Compound & Symmetry & System & Functional & Result \\
\hline
trigonal Al7Si28BC28N8 & P3m1 & Sc_Si center & the study of a defect (r2SCAN, against HSE06's band edges) & ΔHf of the defect at EF = E_VBM + Eg/2 in its most favorable growth limit 3.02 eV \\
monoclinic ordered Sn0.5Ge0.5P2N4 & Pc & Si_P center & the study of a defect (r2SCAN+rVV10, against HSE06's band edges, with one trapped carrier's self-interaction removed) & ΔHf of the defect at EF = E_VBM + Eg/2 in its most favorable growth limit 0.38 eV \\
TaSbO4 & Pna21 & Zn on Sb's site & the study of a defect (r2SCAN, against HSE06's band edges, with one trapped carrier's self-interaction removed) & ΔHf of the defect at EF = E_VBM + Eg/2 in its most favorable growth limit 0.98 eV \\
La2WO6 & I41/acd & Cd on La's site & the study of a defect (r2SCAN, against HSE06's band edges) & ΔHf of the defect at EF = E_VBM + Eg/2 in its most favorable growth limit 1.31 eV \\
trigonal Ga4Al5Sb9 & P3m1 & H_i center & the study of a defect (r2SCAN+rVV10, against HSE06's band edges) & ΔHf of the defect at EF = E_VBM + Eg/2 in its most favorable growth limit 1.67 eV \\
rhombohedral K3Cu3P2 & R-3m & H_i center & the study of a defect (r2SCAN+rVV10, against HSE06's band edges) & ΔHf of the defect at EF = E_VBM + Eg/2 in its most favorable growth limit 1.34 eV; ΔE_form(H_i, q = +1) at the VBM 0.30 eV \\
monoclinic Al14P8Te9 & P2_1 & vanadium substituting for Al & the study of a defect (r2SCAN, against HSE06's band edges) & ΔHf of the defect at EF = E_VBM + Eg/2 in its most favorable growth limit 1.25 eV \\
tetragonal ordered Mg0.25Cd0.75Te & I-42m & H_i center & the study of a defect (r2SCAN+rVV10, against HSE06's band edges) & ΔHf of the defect at EF = E_VBM + Eg/2 in its most favorable growth limit 1.94 eV \\
triclinic Li3Mg2Zn7In3Se2S13 & P1 & P_S center & the study of a defect (r2SCAN, against HSE06's band edges) & ΔHf of the defect at EF = E_VBM + Eg/2 in its most favorable growth limit 0.35 eV \\
tetragonal Lu2O2Se & I4/mmm & N_O center & the study of a defect (r2SCAN+rVV10, against HSE06's band edges, with one trapped carrier's self-interaction removed) & ΔHf of the defect at EF = E_VBM + Eg/2 in its most favorable growth limit 1.25 eV \\
monoclinic ordered ZnTe0.8Se0.2 & C2 & Sb_Te center & the study of a defect (r2SCAN, against HSE06's band edges) & ΔHf of the defect at EF = E_VBM + Eg/2 in its most favorable growth limit 0.26 eV \\
tetragonal Sc2Si2O7 & P4_12_12 & F_O center & the study of a defect (r2SCAN, against HSE06's band edges, with one trapped carrier's self-interaction removed) & ΔHf of the defect at EF = E_VBM + Eg/2 in its most favorable growth limit -0.19 eV \\
monoclinic BaLaRhTiO6 & P2_1/m & Na_i center & the study of a defect (r2SCAN, against HSE06's band edges, with one trapped carrier's self-interaction removed) & ΔHf of the defect at EF = E_VBM + Eg/2 in its most favorable growth limit 4.19 eV; sodium interstitial defect formation energy relative to the pure element, with the Fermi level at midgap 2.51 eV \\
tetragonal Na2MgSbBr & P4/nmm & H_i center & the study of a defect (r2SCAN, against HSE06's band edges) & ΔHf of the defect at EF = E_VBM + Eg/2 in its most favorable growth limit 1.57 eV \\
modified spinel Mg2SiO4 & - & N_O center & the study of a defect (r2SCAN, against HSE06's band edges) & ΔHf of the defect at EF = E_VBM + Eg/2 in its most favorable growth limit 2.60 eV \\
wurtzite InN & P6_3mc & H_i center & the study of a defect (r2SCAN, against HSE06's band edges) & ΔHf of the defect at EF = E_VBM + Eg/2 in its most favorable growth limit 0.22 eV \\